DFT results

* AgScSr2Te4 (P2/m): MN15-L CBM effective mass 0.44 m_e